At the optB88-vdW level, MnSn2 (#140) (-1.2% (110) biaxial strain) shows a magnetic moment of 0.81 μB per atom.

According to mBEEF, RbCaVI2Cl4 (#5) (ferromagnetically ordered) has a magnetic moment of 0.22 μB per atom.

At the DFT (PBEsol) level, PdAu2Fe4 (#65) shows a magnetic moment of 1.60 μB per atom.

At the WC level, MgV4Co5 (P4/mmm) shows a magnetic moment of 0.66 μB per atom.

At the BEEF-vdW level, FeRhNi4 (#38) (-1% (001) biaxial strain) shows a magnetic moment of 1.04 μB per atom.

According to HSE06 hybrid DFT, MnFe6Ge (#187) (uniaxially strained by +2.4% along [11-20]) has a magnetic moment of 2.57 μB per atom.

According to r2SCAN meta-GGA, beta-USi2 (+3% equibiaxial strain in (10-10), other strain components zero) (remark: doubtful: the cell isn't fully relaxed) has a magnetic moment of 0.76 μB per atom.

At the DFT-LDA level, FeSi (#194) (wurtzite input cell) shows a magnetic moment of 0.47 μB per atom. Experiment gives FeSi (phase not stated) a saturation moment per atom of 0.1 μB (5 K, disordered alloy, per Fe atom, magnetisation measurements).

At the SCAN level, FeNi6Ge (P4/mmm) (+0.8% uniaxial strain along [001]) shows a magnetic moment of 0.79 μB per atom.

According to LDA (VWN), CrPt5P (#123) (all spins aligned parallel) has a magnetic moment of 0.46 μB per atom.

According to DFT (PBEsol), PtNi (#166) has a magnetic moment of 0.49 μB per atom. In experiments on PtNi (disordered, Fm-3m), the saturation moment per atom is 0.25 μB (disordered, vibrating sample magnetometer).

According to HSE06 hybrid DFT, spinel Ni2GeO4 (+3% strain along [110], no Poisson relaxation) has a magnetic moment of 0.57 μB per atom.

According to DFT-LDA, NiMnSb2O8 (Cmmm) has a magnetic moment of 0.41 μB per atom.

At the r2SCAN meta-GGA level, FeBi2O6 (#58) (under 5 GPa pressure) shows a magnetic moment of 0.22 μB per atom.

At the rSCAN level, RuAl3Co2 (#156) shows a magnetic moment of 0.45 μB per atom.

At the PBEsol+SOC level, PrSCl (P4/nmm) (+1.2% shear strain between [110] and [001]) shows a magnetic moment of 0.65 μB per atom.

According to DFT-LDA, BaOsF6 (#166) (under 2.5 GPa pressure) has a magnetic moment of 0.25 μB per atom.

At the DFT-LDA level, Mo2MnS2Se4 (#156) (remark: not the ground state) shows a magnetic moment of 0.13 μB per atom.

At the DFT-LDA level, NbCu3 (#221) (keeping the NbRu3 lattice) (remark: doubtful) shows a magnetic moment of 0.00 μB per atom.

According to OFR2, Cr5Ir (#123) (+3% equibiaxial strain in (001), other strain components zero) (remark: doubtful) has a magnetic moment of 0.41 μB per atom.

At the DFT (PBEsol) level, CsKUBr6 (#216) shows a magnetic moment of 0.22 μB per atom.

At the OFR2 level, CrZr2NbN4 (#119) (ferromagnetic (110) sheets with alternating magnetization) shows a magnetic moment of 0.00 μB per atom.

According to r2SCAN meta-GGA, La2Ni3MnSi4 (#115) (keeping the La2Ni3MnGe4 lattice) has a magnetic moment of 0.35 μB per atom.

At the DFT (PBEsol) level, MnBeZn2S4 (#121) (keeping the MgBeZn2S4 lattice) shows a magnetic moment of 0.62 μB per atom.

At the WC level, layered LiCrO2 (R-3m) (+1.6% uniaxial strain along [0001]) (remark: not the ground state) shows a magnetic moment of 0.75 μB per atom.

According to rSCAN, Rb2MnBr4 (#139) (remark: not the ground state) has a magnetic moment of 0.71 μB per atom.

According to DFT (PBEsol), LaErAg2Si2 (#164) has a magnetic moment of 0.44 μB per atom.

According to LDA+SOC, La2CrRu3P4 (P-4m2) has a magnetic moment of 0.24 μB per atom.

According to AM05, Ta5WCo4 (#123) (keeping the Ta5WMo4 lattice) has a magnetic moment of 0.66 μB per atom.

According to GAM, Fe5Co5PtNi (#44) (+1% (001) biaxial strain) has a magnetic moment of 2.05 μB per atom.

According to DFT (PBEsol), cubic perovskite TlNiF3 (Pm-3m) (+2% biaxial strain in the (110) plane, other dimensions held) has a magnetic moment of 0.00 μB per atom. In the lab, unstrained TlNiF3 (6H, P63/mmc) shows a saturation moment per atom of 0.084 μB (77 K).

According to r2SCAN meta-GGA, NaHoO2 (#12) (ordered, space group P2/m, 50% unlike pairs) has a magnetic moment of 1.00 μB per atom.